Simulation summary

According to rev-vdW-DF2//r²SCAN+rVV10, the reaction AlCl3(TMEDA)* + 3 H* (on O) → Al vacancy holding 3 H + AlCl3(TMEDA)(g) (TMEDA = tetramethylethylenediamine) at a top Al atom (originally bonded to 3 O) on bare a-Al$_{2}$O$_{3}$ slab (1.11 nm² slab cell) (remark: not checked against measurements; a state may be metastable; one patch of a glass that a learned potential made) has an energy cost of releasing the etch product from the surface into the gas phase of 2.05 eV.